Computed values

At the rev-vdW-DF2//r²SCAN+rVV10 level, the SiCl4/monoclinic ZrO2(001) adsorption system, bare surface (coverage 0.93 per nm², intact) (remark: not checked against measurements; the surface is metastable, as it has a lower form; at best metastable, as a reacted form is lower in r2SCAN+rVV10) shows an adsorption energy (negative if bound) of -1.42 eV.
At the optB88-vdW//rev-vdW-DF2 level, MoO2 adsorbed on the Mo(110) surface precovered with 10.7 × 10^14 O atoms/cm² (1.12 nm² cell) (remark: the same calculation in rev-vdW-DF2 missed its lab check on clean surfaces; the layer rearranges into a higher form than its reference, and a lower one may exist; the layer has a lower arrangement that the search missed) shows an adsorption energy E_ads (negative = bound) of -4.10 eV.
According to vdW-DF2, WCl6 adsorbed on TiN(111) with a full monolayer of NH at the next N lattice sites (coverage 1.08 per nm², intact) (remark: not checked against measurements; an idealized termination) has an adsorption energy (negative if bound) of -1.85 eV.
According to rev-vdW-DF2//r²SCAN+rVV10, Hf(OtBu)4 adsorbed on β-Si3N4(0001) with 6.0 NH2 and 6.0 NH per nm² (coverage 0.67 per nm², intact) (remark: not checked against measurements) has an adsorption energy (negative if bound) of -0.78 eV.
At the r²SCAN+rVV10 level, pyridine adsorbed on aminated monoclinic HfO2(001), with 3.8 bridging NH2 and 3.8 bridging OH per nm² (coverage 0.95 per nm², intact) (remark: not checked against measurements; the surface is metastable, as it has a lower form) shows an adsorption energy (negative if bound) of -0.89 eV.
According to HSE06-D3//r²SCAN+rVV10, imidazole adsorbed on amorphous Al2O3 with 7.2 OH per nm² (coverage 0.90 per nm², intact) (remark: not checked against measurements; one small patch, and a learned potential made the glass; the surface is metastable, as it has a lower form) has an adsorption energy (negative if bound) of -1.52 eV.
According to rev-vdW-DF2//r²SCAN+rVV10, Si(100)-(2×1) with one F on each dimer atom and adsorbed SiH2I2 (coverage 0.85 per nm², intact) (remark: not checked against measurements; at best metastable, as a reacted form is lower in r2SCAN+rVV10) has an adsorption energy (negative if bound) of -0.32 eV.
According to RPBE-D3//r²SCAN+rVV10, 1,3-butadiene adsorbed on α-cristobalite SiO2(101) with 4.9 single silanols per nm² (coverage 0.61 per nm², intact) (remark: the same calculation in r2SCAN+rVV10 missed its lab check) has an adsorption energy (negative if bound) of -0.45 eV.
According to rev-vdW-DF2//r²SCAN+rVV10, imidazole adsorbed on hydroxylated anatase TiO2(001), with 4.7 terminal OH per nm² (coverage 0.78 per nm², intact) (remark: not checked against measurements; the real surface's reconstruction is left out) has an adsorption energy (negative if bound) of -1.02 eV.
According to r²SCAN+rVV10//rev-vdW-DF2, Ru(EtCp)2 adsorbed on Ru(10-15) precovered with 1.2 (EtCp) per nm² (1.69 nm² cell) (remark: the same calculation in rev-vdW-DF2 missed its lab check on clean surfaces; an adsorbed state may be short-lived) has an adsorption energy E_ads (negative = bound) of -2.60 eV and a coverage-induced change in adsorption energy from the clean surface (positive if weaker) of 1.04 eV.
According to optB88-vdW//rev-vdW-DF2, atomic Cl adsorbed on Si-terminated C54-TiSi2(111) precovered with 10.3 Cl per nm² (1.36 nm² cell) (remark: the same calculation in rev-vdW-DF2 missed its lab check on clean surfaces; the surface itself rearranges; the layer rearranges into a lower form than its reference; the layer has a lower arrangement that the search missed; may include a further rebuilding of the surface) has an adsorption energy E_ads (negative = bound) of -2.87 eV and a coverage-induced change in adsorption energy from the clean surface (positive if weaker) of 0.39 eV.
At the RPBE//rev-vdW-DF2 level, HCOOH adsorbed on the Cu(111) surface (remark: the same calculation in rev-vdW-DF2 missed its lab check) shows an adsorption energy E_ads (negative = bound) of 0.11 eV and a formation energy relative to H2O(g), CH4(g) and H2(g) of 2.25 eV.
At the RPBE//rev-vdW-DF2 level, Al(C2H5)3 on Al-terminated RuAl(100) with 15.8 O atoms per nm² preadsorbed (1.07 nm² cell) (remark: the same calculation in rev-vdW-DF2 missed its lab check on clean surfaces; the surface itself rearranges; an adsorbed state may be short-lived; it may split as it lands; may include a further rebuilding of the surface) shows an adsorption energy E_ads (negative = bound) of -0.72 eV and a coverage-induced change in adsorption energy from the clean surface (positive if weaker) of -0.42 eV.
According to RPBE-D3//r²SCAN+rVV10, Hf(NMe2)4 adsorbed on Ge(100)-(2×1), with one H on each dimer atom (coverage 0.78 per nm², intact) (remark: not checked against measurements) has an adsorption energy (negative if bound) of -0.65 eV.
At the RPBE-D3//r²SCAN+rVV10 level, Si0.5Ge0.5(100)-(2×1) with Cl-capped dimers (one Cl per dimer atom) and adsorbed B2H6 (coverage 0.82 per nm², intact) (remark: not checked against measurements; one random arrangement of the alloy) shows an adsorption energy (negative if bound) of -0.17 eV.
According to optB88-vdW//rev-vdW-DF2, Al(C2H5)3 on the Al-precovered (12.8 atoms nm⁻²), Al/Ni-terminated NiAl(110) surface (0.94 nm² cell) (remark: the same calculation in rev-vdW-DF2 missed its lab check on clean surfaces; an adsorbed state may be short-lived) has an adsorption energy E_ads (negative = bound) of -1.41 eV and a coverage-induced change in adsorption energy from the clean surface (positive if weaker) of -0.16 eV.
At the HSE06-D3//r²SCAN+rVV10 level, HCl on the hydroxylated (111) surface of cubic bixbyite In2O3, 3.4 bridging OH nm⁻² (coverage 0.56 per nm², intact) (remark: not checked against measurements; at best metastable, as a reacted form is lower in r2SCAN+rVV10) shows an adsorption energy (negative if bound) of -0.27 eV.
At the rev-vdW-DF2 level, RhCp(CO)2 adsorbed on Rh(211) (remark: this method missed its lab check; a bond is so stretched that an adsorbate may be little more than its pieces) shows an adsorption energy E_ads (negative = bound) of -4.80 eV and a formation energy (reference phases: Rh(s), CH4(g), H2O(g), H2(g)) of 5.36 eV.
At the optB88-vdW//rev-vdW-DF2 level, HMe-amd adsorbed on Ru/Si-terminated CsCl-type RuSi(110) (HMe-amd: N,N'-dimethylacetamidine) (remark: the same calculation in rev-vdW-DF2 missed its lab check) shows an adsorption energy E_ads (negative = bound) of -1.35 eV and a formation energy relative to CH4(g), NH3(g) and H2(g) of 3.14 eV.